{"formula": "Tl6WO12", "sg": "R-3", "xc": "r2SCAN", "formation energy [eV per atom]": -1.14}
{"formula": "Lu3SbO3", "sg": "C2/m", "case": "on the lattice of Gd3SbO3", "xc": "PBEsol", "calculated smallest direct gap [eV]": 0.310}